Computed values

ordered Rb0.5Li0.5TaO3 in R32 by DFT (PBE) -> calculated band gap 2.38 eV